Formula	Case	Theory	Remark	Result
amorphous InGaZnO4 bearing 6.9 OH groups per square nanometer	surface Ga atom (bonded to 5 O; 4.4 Å below the adsorbate-free surface's top heavy atom) beside intact adsorbed MgCp2, coverage 0.86 per nm²	HSE06 ΔSCF on r2SCAN+rVV10 geometries	its lab check passed, but had no case like this; one small patch, and a learned potential made the glass; the surface is metastable, as it has a lower form; partly dissociated, with a bond stretched by over 18%; a bond of the surface opens	Ga 2p3/2 CLS relative to the substrate component 0.27 eV
GaN(10-10) with coadsorbed OH and H, one on each first-layer Ga and N atom, respectively	surface Ga atom (bonded to O and 3 N; 1.7 Å below the surface's top heavy atom; one of 6 alike)	r2SCAN ΔSCF on r2SCAN+rVV10 geometries	its lab check passed, but had no case like this	Ga 2p3/2 CLS relative to the substrate component 0.11 eV; initial-state contribution to the Ga 2p3/2 core-level shift relative to the substrate peak -0.29 eV; screening component of the substrate-referenced gallium 2p3/2 binding-energy shift 0.40 eV
bare GaAs(110)	surface Ga atom (bonded to 3 As, and to O of the adsorbate; 0.4 Å below the adsorbate-free surface's top heavy atom) beside intact adsorbed acetylacetone (enol), coverage 0.74 per nm²	PBEsol ΔSCF on r2SCAN+rVV10 geometries	its lab check passed, but had no case like this	Ga 2p3/2 CLS relative to the substrate component 0.18 eV
bare β-Ga2O3(010)	surface Ga atom (bonded to 3 O, and to O of the adsorbate; 0.1 Å above the adsorbate-free surface's top heavy atom) beside reacted acetylacetone (enol) (split into C5H7O2 (on Ga) and H (on O)), coverage 0.73 per nm²	HSE06 ΔSCF on r2SCAN+rVV10 geometries	its lab check passed, but had no case like this; the surface is metastable, as it has a lower form; other products may be lower	Ga 2p3/2 CLS relative to the substrate component 0.74 eV
F-terminated Si(100)-(2×1) (one F per dimer atom)	Ga atom (in C4H10Ga; bonded to 2 C, and to F of the surface) of reacted GaEt3 (split into C4H10FGa (with F from the slab, with no bond to the surface) and C2H5 (on Si)), coverage 0.85 per nm²	HSE06 ΔSCF on r2SCAN+rVV10 geometries	not checked against measurements; other products may be lower	core-level Ga 2p3/2 binding-energy shift (relative to Ga bonded to 3 C in gaseous GaEt3) 0.88 eV